Simulation summary

We ran PBE on FeMnSr<sub>2</sub>O<sub>6</sub> (space group P4/mmm, No. 123) (+2.25% shear, axes [110] and [001]) and found that its net spin moment is 0.7 Bohr magnetons per atom.